Computed values

cubic Y2O3 (space group #206), H–H complex (H_{i}–H_{i}), charge 0, atom: Y with 6 O at 2.23 to 2.36 Å and 1 H at 2.36 Å, 2.4 Å from the defect
functional: r²SCAN ΔSCF
remark: such values missed their lab check, which had only other elements
Y 3d binding energy shift with respect to the corresponding site in the pristine bulk: 0.12 eV
ΔEB(Y 3d) relative to the perfect-crystal Y site average: 0.10 eV
initial-state contribution to the Y 3d core-level shift relative to the same site in the perfect crystal: 0.13 eV
core-hole screening component of the yttrium 3d XPS chemical shift vs. the same crystallographic site in the defect-free crystal: -0.01 eV